When Na2UO3(IO3)4 [C2] is calculated with r2SCAN, the number of 2p electrons per oxygen atom in filled states is 4.8 and the VBM-referenced center of mass of the occupied O 2p partial DOS is -2.09 eV.